Computed values

Within HSE06+rVV10 on r2SCAN+rVV10 geometries, isolated Mo atom on free-standing monolayer octahedral (1T) PtSe2 with one Pt site vacant (at its adsorption site for approach from above, sheet supercell of 47 atoms) is found to have a HOMO energy relative to the vacuum level on the atom's side of -5.19 eV and an E_LUMO − E_vac (atom side) of -4.44 eV.

Within r2SCAN+rVV10, lone cesium atom on a free-standing one-layer 1H-WSe2 membrane with one vacant Se column (two Se atoms missing) (landing site, 79 atoms in the sheet supercell) is found to have a HOMO energy relative to the vacuum level on the atom's side of -3.80 eV and an E_LUMO − E_vac (atom side) of -3.37 eV.

Within r2SCAN+rVV10, one Sn atom on a free-standing pristine ZrS2 monolayer with the octahedral 1T structure (landing site, 48 atoms in the sheet supercell) (remark: the spin state depends on the k-mesh) is found to have a HOMO energy relative to the vacuum level on the atom's side of -4.87 eV and an E_LUMO − E_vac (atom side) of -4.76 eV.

Within r2SCAN+rVV10, one In atom on a free-standing pristine ZrS2 monolayer with the octahedral 1T structure (landing site, 48 atoms in the sheet supercell) (remark: the spin state depends on the k-mesh) is found to have a HOMO energy relative to the vacuum level on the atom's side of -4.92 eV and an E_LUMO − E_vac (atom side) of -4.84 eV.

Within HSE06+rVV10 on r2SCAN+rVV10 geometries, lone Sr atom on a substrate-free pristine 1H-MoS2 single layer (landing site, 81 atoms in the sheet supercell) (remark: the spin state depends on the k-mesh) is found to have a HOMO energy relative to the vacuum level on the atom's side of -3.32 eV and an E_LUMO − E_vac (atom side) of -3.08 eV.

Within HSE06+rVV10 on r2SCAN+rVV10 geometries, one Pt atom on a free-standing GaSe monolayer missing one Se atom from its upper face (at its adsorption site for approach from above, sheet supercell of 63 atoms) is found to have a HOMO energy relative to the vacuum level on the atom's side of -6.31 eV and an E_LUMO − E_vac (atom side) of -3.42 eV.

Within r2SCAN+rVV10, Au single atom on free-standing 1H-phase MoS2 monolayer with one Re dopant occupying one Mo site (landing site, 81 atoms in the sheet supercell) is found to have a HOMO energy relative to the vacuum level on the atom's side of -5.05 eV and an E_LUMO − E_vac (atom side) of -4.58 eV.

one Cr atom on free-standing monolayer 1H-MoTe2 with one Te vacancy in the upper face (where it lands from above, in a periodic sheet of 62 atoms) was studied in r2SCAN+rVV10, where its HOMO energy relative to the vacuum level on the atom's side equals -4.85 eV and its E_LUMO − E_vac (atom side) equals -4.30 eV.

single K atom on freestanding monolayer 1H-WS2 with one W and three adjacent S atoms removed from the upper face (at its adsorption site for approach from above, sheet supercell of 77 atoms) was studied in HSE06+rVV10 on r2SCAN+rVV10 geometries, where its HOMO energy relative to the vacuum level on the atom's side equals -4.81 eV and its E_LUMO − E_vac (atom side) equals -4.07 eV.

Within r2SCAN+rVV10, Bi single atom + V_S(top) in free-standing 1T-ZrS2 monolayer (at its adsorption site for approach from above, sheet supercell of 47 atoms) is found to have a HOMO energy relative to the vacuum level on the atom's side of -5.54 eV and an E_LUMO − E_vac (atom side) of -5.20 eV.

Within r2SCAN+rVV10, lone antimony atom on a free-standing one-layer 1H-WSe2 membrane with one vacant Se column (two Se atoms missing) (landing site, 79 atoms in the sheet supercell) is found to have a HOMO energy relative to the vacuum level on the atom's side of -5.21 eV and an E_LUMO − E_vac (atom side) of -4.92 eV.

Within r2SCAN+rVV10, one Cs atom on free-standing monolayer 1H-MoS2 with one Mo vacancy (where it lands, in a periodic sheet of 80 atoms) is found to have a HOMO energy relative to the vacuum level on the atom's side of -4.52 eV and an E_LUMO − E_vac (atom side) of -4.22 eV.

Within HSE06+rVV10 on r2SCAN+rVV10 geometries, one Sr atom on free-standing pristine monolayer InSe (where it lands, in a periodic sheet of 64 atoms) (remark: the spin state depends on the k-mesh) is found to have a HOMO energy relative to the vacuum level on the atom's side of -3.47 eV and an E_LUMO − E_vac (atom side) of -2.87 eV.

Within HSE06+rVV10 on r2SCAN+rVV10 geometries, lone iridium atom on a free-standing one-layer 1H-MoTe2 membrane with one vacant Te column (two Te atoms missing) (landing site, 61 atoms in the sheet supercell) is found to have a HOMO energy relative to the vacuum level on the atom's side of -5.27 eV and an E_LUMO − E_vac (atom side) of -4.24 eV.

Within HSE06+rVV10 on r2SCAN+rVV10 geometries, single Ti atom on freestanding 1H-MoSe2 monolayer with one Se vacancy in the top Se layer (at its adsorption site for approach from above, sheet supercell of 80 atoms) is found to have a HOMO energy relative to the vacuum level on the atom's side of -5.52 eV and an E_LUMO − E_vac (atom side) of -3.70 eV.

one Bi atom on free-standing monolayer 1H-MoSe2 with two neighbouring empty Se columns (where it lands, in a periodic sheet of 77 atoms) was studied in r2SCAN+rVV10, where its HOMO energy relative to the vacuum level on the atom's side equals -5.27 eV and its E_LUMO − E_vac (atom side) equals -4.89 eV.

lone Ru atom on a substrate-free pristine 1H-MoTe2 single layer (landing site, 63 atoms in the sheet supercell) was studied in HSE06+rVV10 on r2SCAN+rVV10 geometries, where its HOMO energy relative to the vacuum level on the atom's side equals -5.07 eV and its E_LUMO − E_vac (atom side) equals -3.68 eV.

Within HSE06+rVV10 on r2SCAN+rVV10 geometries, free-standing monolayer 1H-MoS2 with one S vacancy in the upper face, at 2% biaxial tension (supercell containing 80 atoms, periodic in-plane) is found to have a highest filled level relative to the vacuum (upper face) of -6.25 eV and a lowest empty level relative to the vacuum (upper face) of -4.80 eV.

one Sc atom on a free-standing pristine PtS2 monolayer with the octahedral 1T structure (landing site, 48 atoms in the sheet supercell) was studied in r2SCAN+rVV10, where its HOMO energy relative to the vacuum level on the atom's side equals -5.27 eV and its E_LUMO − E_vac (atom side) equals -4.77 eV.

Bi single atom on suspended monolayer h-BN with a single V_N defect (at its adsorption site for approach from above, sheet supercell of 71 atoms) was studied in r2SCAN+rVV10, where its HOMO energy relative to the vacuum level on the atom's side equals -5.37 eV and its E_LUMO − E_vac (atom side) equals -2.05 eV.

a single Al adatom on free-standing pristine monolayer 1H-MoS2 under 4% biaxial tensile strain (landing site, 81 atoms in the sheet supercell) was studied in HSE06+rVV10 on r2SCAN+rVV10 geometries (remark: the spin state depends on the k-mesh), where its HOMO energy relative to the vacuum level on the atom's side equals -5.11 eV and its E_LUMO − E_vac (atom side) equals -4.77 eV.

Within HSE06+rVV10 on r2SCAN+rVV10 geometries, a single Ti adatom on free-standing pristine monolayer 1H-MoS2 under 2% biaxial tensile strain (landing site, 81 atoms in the sheet supercell) is found to have a HOMO energy relative to the vacuum level on the atom's side of -4.37 eV and an E_LUMO − E_vac (atom side) of -4.03 eV.

Within HSE06+rVV10 on r2SCAN+rVV10 geometries, one Sn atom on suspended single-layer 1T-SnS2 with a closest-spaced pair of V_S, one per face (landing site, 46 atoms in the sheet supercell) is found to have a HOMO energy relative to the vacuum level on the atom's side of -5.97 eV and an E_LUMO − E_vac (atom side) of -4.56 eV.

Within HSE06+rVV10 on r2SCAN+rVV10 geometries, one Pb atom on free-standing monolayer h-BN with a four-atom hole (one N and its three neighbours) (where it lands, in a periodic sheet of 68 atoms) is found to have a HOMO energy relative to the vacuum level on the atom's side of -6.32 eV and an E_LUMO − E_vac (atom side) of -4.39 eV.